When Ce₃Ni₂Sn₇ (Cmmm, No. 65) is calculated with r2SCAN, the E_f is -0.6 eV atom⁻¹.
When Al₃₂BiP₁₆Sb₁₅ (I4̄, No. 82) is calculated with HSEsol, the E_f is -0.4 eV atom⁻¹.
When GaNi₂O₄ (Fd3̄m, No. 227) is calculated with r2SCAN, the E_f is -1.5 eV atom⁻¹.
We ran r2SCAN on Ni₆TiW (P4/mmm, No. 123) and found that its E_f is -0.2 eV atom⁻¹.
We ran r2SCAN on CaCu₂Ge₂ (I4/mmm, No. 139) and found that its E_f is -0.4 eV atom⁻¹.
When Mg₃O₃₆V₁₆Zn (P1, No. 1) is calculated with r²SCAN+U, the E_f is -2.5 eV atom⁻¹.
When Pd₃Si (Pnma, No. 62) is calculated with r2SCAN, the E_f is -0.6 eV atom⁻¹. Measurements on Pd3Si (Pnma) find a formation enthalpy of -252.3 kJ/mol.
We ran r2SCAN on Dy₃Se₇Y₂ (C2/m, No. 12) and found that its E_f is -2.2 eV atom⁻¹.
When Cu2CdGeTe3Se (Cm) is calculated with HSE06+D3, the E_f is -0.3 eV atom⁻¹.
When HgO (I4/mmm) is calculated with HSE06, the E_f is -0.1 eV atom⁻¹. When HgO (montroydite (red, orthorhombic), Pnma) is measured, the formation enthalpy is -90.83 kJ/mol, or -0.4707 eV/atom (298.15 K).
We ran r²SCAN+rVV10 on KGe2N3 (Cmc21) and found that its E_f is -0.3 eV atom⁻¹.
We ran r2SCAN on CaAl2P2 (P63/mmc) and found that its E_f is -0.9 eV atom⁻¹.
When AgPt₇ (Fm3̄m, No. 225) is calculated with r2SCAN, the E_f is 0.0 eV atom⁻¹.
When PtTe5 (P2/m) is calculated with r2SCAN, the E_f is -0.2 eV atom⁻¹.
We ran r²SCAN+rVV10 on As₂S₄Sn₃Te₂ (R3̄m, No. 166) and found that its E_f is -0.3 eV atom⁻¹.
We ran r2SCAN on Hf₂NSnZr (Cmcm, No. 63) and found that its E_f is -1.1 eV atom⁻¹.
When Hf2Nb3Si4 (P41212) is calculated with r2SCAN, the E_f is -0.9 eV atom⁻¹.
We ran r2SCAN on Co₂Ga₅La (Immm, No. 71) and found that its E_f is -0.4 eV atom⁻¹.
We ran r²SCAN+rVV10 on In₂MgSe₄ (R3̄m, No. 166) and found that its E_f is -0.9 eV atom⁻¹.
When KNi₂Si (Pmmn, No. 59) is calculated with r2SCAN, the E_f is -0.2 eV atom⁻¹.
When Sb₁₆Si₉Zn₇ (P4̄, No. 81) is calculated with r2SCAN, the E_f is 0.0 eV atom⁻¹.
We ran r2SCAN on Al₇Au₄Y₃ (C2/m, No. 12) and found that its E_f is -0.8 eV atom⁻¹.
When CuIr₃ (R3̄m, No. 166) is calculated with r2SCAN, the E_f is 0.0 eV atom⁻¹.
We ran r²SCAN+rVV10 on Hg₂S₂TeZn (Cmc2₁, No. 36) and found that its E_f is -0.4 eV atom⁻¹.